Computed values

According to r2SCAN+rVV10, perovskite CaTiO<sub>3</sub> with 4 Ca replaced by Ba and 4 Ti by Hf in a supercell of 8 formula units (space group P1, single quasi-random configuration, relaxed stress-free cell, referred to pseudocubic axes a ≤ b ≤ c) (remark: not checked against measurements) has a length of lattice vector a of 3.979 Å, a lattice constant b of 4.000 Å, a unit-cell edge length c of 4.055 Å and a volume per f.u. of 64.54 Å³.